First-principles data

HSE06 hybrid DFT gives a ZrTaSi(100) slab (P4/nmm) (7.6 Å film) a computed VBM–CBM gap of 0.0 eV.
DFT-LDA gives a Bi dopant on a Cr site in cubic Laves phase NbCr2 (1 in 16) a density of states N(E) averaged over approximately EF ± 0.4 eV of 1.060 states/eV per atom.
DFT-LDA gives a neutral Al-on-Sb antisite (6-fold site) in In5AlAs3Sb3 (Amm2) (24-atom cell, from the pure elements) (remark: doubtful: it includes the strain energy of another functional's geometry) a formation energy E_f of 0.8 eV.
HISS predicts that a Fr2RbLuF6(110) slab (Fm-3m) (10.2 Å film) (remark: doubtful: it includes the strain energy of another functional's geometry) has a γ_surf of 0.2 J/m2.
r2SCAN meta-GGA predicts that a Ti2VSn(110) slab (P4/mmm) (11.7 Å film) (remark: doubtful: it includes the strain energy of another functional's geometry) has a γ_surf of 1.7 J/m2.
PBEsol+DMFT predicts that neutral antisite Ge on the Fe sublattice (site 2 of 2) in Fe6GaGe (P-6m2) (24-atom cell) has a largest persistent d-electron local moment in the paramagnet of 1.715 μ_B and a largest instantaneous d-electron local moment of 2.286 μ_B.
PET-OMat-S (machine-learned potential) gives a neutral Pt vacancy (next to 4 Pt and 8 Rh) in Rh2Pt3 (I4/mmm) (45-atom cell, Rh-rich) a formation energy E_f of 1.3 eV.
BLYP predicts that a neutral La vacancy in ordered LaZn2Ga0.5Al1.5 (P-4m2) (30-atom cell, from the pure elements) (remark: doubtful: it includes the strain energy of another functional's geometry) has a formation energy E_f of 3.3 eV.
r2SCAN meta-GGA predicts that S substituting for P in TiPt5P (P4/mmm) (1 in 4) has a lattice parameter along the a axis of 3.940 Å, a c of 6.909 Å, a doped-site bond distance d_avg, averaged over the 8 nearest neighbours of 2.510 Å and a change in average atomic volume of 0.832 %.
DFT (PBEsol) gives a TiPt2Cu(110) slab (P4/mmm) (4.6 Å film) a γ_surf of 1.6 J/m2.
HSE06 hybrid DFT gives neutral antisite Pd on the Ca sublattice in Ca2RhPdN (P4/mmm) (40-atom cell) a density of states N(E) averaged over approximately EF ± 0.4 eV of 0.331 states/eV per atom.
HSE06 hybrid DFT gives the (001) surface of NbNi3 (Pmmn) (9.0 Å film) a density of states N(E) averaged over approximately EF ± 0.2 eV of 0.413 states/eV per atom.